Calculated properties

At the HSE06+D3(BJ) level, an O vacancy near the interface of amorphous Al₂O₃ on monolayer MoS₂ (5.3 Å into the amorphous Al2O3 from interface 2, at a site bonded to 3 Al) (remark: one site in one model; a metastable level; this method missed its lab check; includes rebonding) shows a Franck–Condon level for the 0 → +1 charge change, measured up from the VBM of monolayer MoS₂ of 0.23 eV, an E(q = +1, geometry of q = 0) − E(q = +1, relaxed geometry) of 1.90 eV and a configuration-coordinate difference ΔQ between the +1 and 0 charge states of 7.3 amu^½ Å.